Computed values

Crystal; Symmetry; Case; Method; Remark; Result
amorphous phase of In-Ga-Zn-O with 1:3:2 cation stoichiometry; -; "Ga atom (with a share of the trapped electrons; neighbours O at 1.83, 1.97 and 2.02 Å; nearest metal In at 2.64 Å; 2.2 Å from the defect) at an O vacancy holding one H (charge -1; as H on metal; the missing O was bonded to 1 In and 3 Ga; nearest metals Ga at 1.8 Å, Ga at 2.2 Å, In at 2.2 Å, Ga at 2.4 Å and Ga at 3.0 Å)"; HSE06 ΔSCF on r²SCAN geometries; "not checked against measurements; a learned potential made the glass; metals trap two of the electrons, and in HSE06 such forms are almost never as stable as charge +1; includes a lasting rearrangement of the glass; without the cell's charged background, about 0.2 eV higher per unit of positive charge"; core-level Ga 2p binding-energy shift (relative to its element's mean in the defect-free film) -0.43 eV
iridium (Ir); Fm-3m; freestanding (111) thin film (t = 0.67 nm), 3 atomic layers thick, top surface covered by an ordered nitrogen overlayer at 7.8 atoms nm⁻²; PBEsol on rescaled r²SCAN geometries; -; density of states at the Fermi level (per atom of the conductor) 0.963 states/(eV atom)
the reaction Al(C2H5)2Cl* → Al(C2H5)Cl* + C2H5* on Al/Co-terminated CoAl(110); -; -; rev-vdW-DF2; -; "Al-C distance in the transition state (breaking bond) 2.48 Å; magnitude of the transition state's imaginary frequency (rigid slab) 100 cm-1; net Bader charge on the adsorbate in the transition state -0.01 e; zero-point correction to the forward barrier 0.02 eV"
pristine W(110); -; "MoOF4 adsorbed on a full inhibitor layer of butanethiol (bound by BuSH → C4H9* + S* + ½ H2; 2.7 per nm²), less one molecule per cell,, cell footprint 1.48 nm²"; optB88-vdW//r²SCAN+rVV10; not checked against measurements; molecular adsorption energy (negative if bound) -3.55 eV
diamond cubic silicon; -; Cu_{Si}, charge -2, spin 1/2, about Cs symmetry, nucleus: Si with 1 Cu at 2.27 Å and 3 Si at 2.33 to 2.37 Å, 3.61 Å from the atom with the most spin, mean of 2 alike; HSE06; the isotropic part lacks core polarization; "isotropic ²⁹Si hyperfine coupling a -53.5 MHz; axial ²⁹Si hyperfine coupling b (A∥ = a + 2b) -7.65 MHz"
unsupported (112) nanosheet comprising 8 cationic layers of t-HfO2 (P42/nmc); -; orientation given for a 3.6 × 3.6 × 5.2 Å bulk cell, each surface carrying 1 adsorbed HCl per 36 Å²; one-shot HSE06 on r²SCAN+rVV10 orbitals and geometries; "not checked against measurements; it may have no barrier to the lower form; sensitive to the arrangement of H; only metastable; the k-mesh can miss a band edge"; electron affinity (from the bulk band edge, mean of both faces) 3.23 eV
α-cristobalite SiO2(101) with 4.9 single silanols per nm²; -; reaction O-H* + RuO4 → O-RuO3(OH)*, 1.63 nm² cell, gas at 10 Pa; transition-state theory on ωB97M-V//r²SCAN+rVV10; "r2SCAN+rVV10 missed its lab check on sticking probabilities; its electronic state is in doubt"; log10 of the reverse rate constant in s⁻¹ (250 °C) 9.9
amorphous phase of In-Ga-Zn-O with 1:2:1 cation stoichiometry; -; "Zn atom (neighbours O at 1.94, 1.96 and 2.24 Å; H at 1.59 Å; nearest metal Ga at 2.91 Å; 1.59 Å from the defect) at interstitial H (charge -1; as H on metal; nearest metals Zn at 1.6 Å, Ga at 1.8 Å, In at 3.1 Å, Ga at 3.2 Å and Ga at 3.2 Å)"; r2SCAN; "not checked against measurements; a learned potential made the glass; usually not the lowest form at this charge; without the cell's charged background, about 0.2 eV higher per unit of positive charge; with the core hole its sign may differ"; "initial-state Zn 1s binding-energy shift (relative to its element's mean in the defect-free film) 0.39 eV; initial-state Zn 1s binding-energy shift (relative to the same atom without the defect) 0.27 eV"
two H trapped at one O vacancy in amorphous In–Ga–Zn–O with an In:Ga:Zn cation ratio of 2:1:3; -; electron chemical potential at the CBM, 7 sampled sites that can bind excess electrons; HISS; "a learned potential made the glass; not checked against measurements"; share of sites whose stable charge is +2 100 %
silicon carbide (SiC); P6_3mc; P_Si at the (4,1) SF on (0001), 4H polytype, Zhdanov notation read towards the Si face, charge state +1, referenced to its bulk cubic site on the lower-energy side of the polar fault; PBEsol on rescaled r²SCAN geometries (VASP); "not checked against measurements; uncertain by about 0.005 eV from the potential step across the fault"; "site energy (0.3 Å from the fault's middle towards the cation face, in cubic stacking) 0.098 eV; site energy (2.2 Å from the fault's middle towards the anion face, in cubic stacking) 0.035 eV; site energy (4.7 Å from the fault's middle towards the anion face, in cubic stacking) -0.003 eV"
gas-phase dissociative ionization e⁻ + SnCl(OMe) → Sn(OMe)⁺ + Cl + 2 e⁻; -; -; ωB97M-V//ωB97X-D3(BJ); not checked against measurements; thermochemical threshold energy at 0 K 10.60 eV
gaseous Ti(tBu)Cl3; -; name: (tert-butyl)trichlorotitanium; binary-encounter-Bethe (BEB) theory on Hartree-Fock orbitals with an ωB97M-V threshold; "not checked against measurements; Hartree-Fock's electronic state may differ from DFT's"; "total electron-impact ionization cross section at 10 eV 0.0828 Å²; total electron-impact ionization cross section at 12 eV 0.326 Å²; total electron-impact ionization cross section at 15 eV 1.99 Å²; total electron-impact ionization cross section at 20 eV 7.13 Å²; total electron-impact ionization cross section at 30 eV 14.5 Å²; total electron-impact ionization cross section at 50 eV 20.6 Å²"